Formula	Space group	Functional	Remark	Enthalpy of mixing ΔH_mix from the Pm end members GeSi3C3Sn and PbSi3C3Sn [meV atom⁻¹]
PbGeSi6C6Sn2	Pm, No. 6	r²SCAN	doubtful: the cell and its end members may not have kept one structure	11.04